Simulation summary

compound  symmetry  system  theory  surface energy σ [J/m^2]
Ba₃CoO₅(100) surface  P4/ncc  -  r2SCAN+rVV10  0.9
Sc₂Co₃Si(202̄3) surface  P6₃/mmc  -  r²SCAN  2.1
NiPd₂Te₂(001) surface  C2  no spin  r²SCAN  0.5
wurtzite BAs  P63mc  (10-10) surface  r2SCAN+rVV10  1.5